DFT results

MnNb2O7 in C2/c / r²SCAN / calculated band gap 1.33 eV
LiSrSb in P-62m / PBE / net moment 0.00 μB/atom